Ag4TeSe5 (P-1) by r2SCAN+rVV10 -> bulk modulus 39 GPa
orthorhombic Y4SbS2 (Cmcm, no. 63) by r2SCAN+rVV10 -> bulk modulus 84 GPa
cubic Os3Pa (Pm-3m, no. 221) by r2SCAN+rVV10 -> bulk modulus 286 GPa
cubic Zn3Fe13 (Pm-3m, no. 221) by r2SCAN -> bulk modulus 164 GPa
zircon-type CrGdO4 by r2SCAN+U -> bulk modulus 133 GPa
cubic ZrPd24Sr7O32 (Im-3, no. 204) by r2SCAN -> bulk modulus 176 GPa
tetragonal Bi2La4Te (I4/mmm, no. 139) by r2SCAN+rVV10 -> bulk modulus 54 GPa
Mn2FeSbO6 (P21/c) by r2SCAN+U -> bulk modulus 186 GPa
trigonal CeBaI6 (P-31c, no. 163) by r2SCAN+rVV10 -> bulk modulus 14 GPa
tetragonal Zn9Pd2Sr (I4_1/amd, no. 141) by r2SCAN -> bulk modulus 90 GPa
ZrNF (R-3m) by r2SCAN -> bulk modulus 184 GPa
tetragonal Y2O2Te (I4/mmm, no. 139) by r2SCAN -> bulk modulus 86 GPa
Ta2VC3 (C2/m) by r2SCAN -> bulk modulus 295 GPa
orthorhombic PdSr (Cmcm, no. 63) by PBEsol -> bulk modulus 44 GPa
Ga8RhTa7F48 (P1) by r2SCAN -> bulk modulus 6 GPa
BaPtBi (Pnma) by r2SCAN+rVV10 -> bulk modulus 64 GPa
orthorhombic VCdCuO4 (Cmcm, no. 63) by PBEsol -> bulk modulus 116 GPa
GaCrCo2 Heusler alloy by r2SCAN -> bulk modulus 217 GPa
Li4Sr3Si2N6 (C2/m) by r2SCAN -> bulk modulus 99 GPa
CaCuAs2O7 (P21/c) by PBEsol -> bulk modulus 76 GPa
orthorhombic Sn2NiSr (Cmcm, no. 63) by r2SCAN+rVV10 -> bulk modulus 67 GPa
triclinic VMgO3 (P-1, no. 2) by r2SCAN -> bulk modulus 175 GPa
orthorhombic VMnAgO4 (Pnma, no. 62) by r2SCAN+rVV10 -> bulk modulus 109 GPa
monoclinic Be2Ca3Si4 (C2/m, no. 12) by r2SCAN -> bulk modulus 69 GPa